Computed values

In the lab, ZnO (P63mc) shows a density of 5.675 g/cm³ (wurtzite, 298 K, X-ray) and a cohesive energy of 173.8 kcal/mol. Calculations on wurtzite ZnO with PBE yield a density of 5.48 g/cm³, an energy above competing phases of -890 meV/atom and a cohesive energy of 3.54 eV/atom.
Calculations on rhombohedral perovskite BiAlO$_3$ with HSE06 yield a computed least direct gap of 4.08 eV.
With r²SCAN, we obtain for Lu$_2$Ni$_{12}$Si$_5$ in No. 166 a density of 8.54 g/cm³, an energy above competing phases of 164 meV/atom, a cohesive energy of 5.08 eV/atom and a states at Fermi level of 0.59 per eV per atom.
With HSE06, we obtain for Ba$_4$Lu$_2$Ti$_2$O$_{11}$ in No. 166 an energy of formation of -3.26 eV per atom.
Calculations on Tl$_2$NiMnBr$_6$ in No. 14 with r²SCAN+U+rVV10 yield a volume of 27.4 Å³ per atom.
With r²SCAN, we obtain for Te$_3$O$_7$ in No. 5 an energy of formation of -0.95 eV per atom.
With PBE, we obtain for YUAs$_2$ in No. 166 an energy of formation of -1.16 eV per atom.
Calculations on Be$_3$OF$_4$ in No. 46 with HSE06 yield a computed least direct gap of 10.42 eV.
Calculations on CaMgCu$_2$As$_2$ in No. 11 with r²SCAN yield an energy of formation of -0.68 eV per atom.
With r²SCAN+rVV10, we obtain for K$_3$AsS$_4$ in No. 62 a volume of 27.5 Å³ per atom.
Calculations on LiZnMn$_2$Se$_4$ in No. 82 with PBE yield a largest atomic moment of 3.82 μB, a magnetisation of 0.00 T, a size of the spin polarisation at Fermi level of 0.0 % and a lead of parallel spins over the best other order of -12.5 meV per magnetic atom.
With r²SCAN, we obtain for RbPbYF6 in P-6 a net moment of 0.00 μB per atom.
Calculations on RhCu$_2$ in No. 139 with r²SCAN (remark: the magnetic order is undecided) yield a largest atomic moment of 0.58 μB, a magnetisation of 0.19 T, a size of the spin polarisation at Fermi level of 44 % and a lead of parallel spins over the best other order of 1 meV per magnetic atom.
Calculations on LiLaH$_3$ in No. 221 with PBE yield a volume of 10.8 Å³ per atom.
Calculations on UNSe in No. 129 with r²SCAN+rVV10 yield a largest atomic moment of 1.05 μB, a magnetisation of 0.23 T, a size of the spin polarisation at Fermi level of 100 % and a lead of parallel spins over the best other order of 24 meV per magnetic atom.
With PBE force theorem, Monte Carlo, we obtain for Fe$_3$Rh in No. 123 (transition: Curie) a Curie temperature by the force theorem of 1386 K.
With r²SCAN, we obtain for Eu$_3$SiO$_5$ in No. 186 an energy of formation of -3.14 eV per atom.
With r²SCAN, we obtain for Hg3MnSe4 in Pmn21 a largest atomic moment of 4.27 μB, a magnetisation of 0.00 T, a size of the spin polarisation at Fermi level of 0.0 % and a lead of parallel spins over the best other order of -11 meV per magnetic atom.
Calculations on Ba$_2$NiRhO$_6$ in No. 225 with r²SCAN+U yield a lead of parallel spins with both orders on one structure of 13.0 meV per magnetic atom, a change of the lead of parallel spins for each 1% more volume of -0.38 meV per magnetic atom, an excess volume of parallel spins over the opposed order of -0.07 % and a size of the moments with parallel spins over that in the opposed order of 1.03.
With r²SCAN, on the structure from HSEsol, of the electrons alone, at long wavelengths, we obtain for Rb$_2$CuP$_3$S$_9$ in No. 1 a refractive index in r2SCAN of 1.973 and a birefringence in r2SCAN of 0.197.
In experiments on K2MnF4 (I4/mmm), the density is 3 g/cm³ (K2NiF4 type, pycnometry). With r²SCAN, we obtain for K2MnF4 in I4/mmm a density of 3.03 g/cm³, an energy above competing phases of 0 meV/atom and a cohesive energy of 4.19 eV/atom.
Calculations on SbF3 in Ama2 with PBE+D3 yield a computed least direct gap of 4.80 eV.
Calculations on Sc$_6$TeO$_{12}$ in No. 148 with HSE06 yield a computed least direct gap of 5.41 eV.
With r²SCAN, we obtain for MnCuSb in P4/nmm a net moment of 0.00 μB per atom.
Calculations on AlW$_3$N$_6$ in No. 12 with r²SCAN yield a density of 11.44 g/cm³ and a cohesive energy of 6.32 eV/atom.
With PBE, we obtain for ScCuSn in No. 216 a net moment of 0.00 μB per atom.
With a learned potential, harmonic, on a structure that the potential relaxed and DFT didn't, we obtain for Ca2Ni3F12 in R-3 a lowest optical phonon at Γ (negative if imaginary) by a learned potential of 88 cm⁻¹, a highest phonon at Γ without the LO shift by a learned potential of 700 cm⁻¹, a lowest phonon among the waves that double the cell (negative if imaginary) by a learned potential of 45 cm⁻¹, a top of the phonon spectrum by a learned potential of 718 cm⁻¹, a mean phonon frequency by a learned potential of 305 cm⁻¹ and a ratio of the lowest phonon gap's upper edge to its lower (1 if there is no gap) by a learned potential of 1.08.
Calculations on Tl$_2$SnF$_6$ in No. 164 with PBE yield an energy of formation of -2.25 eV per atom.
With r²SCAN+rVV10, we obtain for RbHgRhCl$_6$ in No. 74 a net moment of 0.00 μB per atom.
With r²SCAN, we obtain for TlBI$_4$ in No. 121 a density of 4.93 g/cm³, an energy above competing phases of 2 meV/atom and a cohesive energy of 2.53 eV/atom.
With r²SCAN, we obtain for Cs2IrH5 in Fmm2 a computed band gap of 1.75 eV.
With r²SCAN, we obtain for NaCl$_3$ in No. 19 a volume of 27.2 Å³ per atom.